Calculated properties

crystal	symmetry	method	remark	result	experimental value
CoCrB$_2$O$_6$	C2/c, #15	r2SCAN+U	the magnetic order is undecided	largest atomic moment 2.39 μB; magnetisation 0.42 T; lead of parallel spins over the best other order 0.0 meV per magnetic atom	-
MnFeB$_4$	Pmc2$_1$, #26	r2SCAN	-	largest atomic moment 0.70 μB; magnetisation 0.27 T; size of the spin polarisation at Fermi level 100 %; lead of parallel spins over the best other order 8 meV per magnetic atom	-
KBiTiVO$_6$	Pma2, #28	r2SCAN	-	largest atomic moment 0.68 μB; magnetisation 0.00 T; lead of parallel spins over the best other order -5 meV per magnetic atom	-
TaCo4Ga3	R-3m	r2SCAN	-	largest atomic moment 0.84 μB; magnetisation 0.30 T; size of the spin polarisation at Fermi level 21 %; lead of parallel spins over the best other order 13 meV per magnetic atom	-
tenorite (copper monoxide)	-	r2SCAN+U	-	largest atomic moment 0.64 μB; magnetisation 0.00 T; lead of parallel spins over the best other order -25 meV per magnetic atom	ordered moment 0.65 μB (for Cu)
magnesium cobaltite	P4$_1$22, #91	r2SCAN	-	largest atomic moment 2.70 μB; magnetisation 0.00 T; lead of parallel spins over the best other order -20 meV per magnetic atom	-
Cr$_2$SiO$_5$	P$\bar{1}$, #2	r2SCAN	-	largest atomic moment 2.39 μB; magnetisation 0.00 T; lead of parallel spins over the best other order -53 meV per magnetic atom	-
chromium(IV) oxide	Pbcn, #60	r2SCAN+rVV10	-	largest atomic moment 1.86 μB; magnetisation 0.84 T; size of the spin polarisation at Fermi level 100 %; lead of parallel spins over the best other order 62 meV per magnetic atom	CrO2 (P42/mnm): saturation magnetisation 0.65 T (293 K)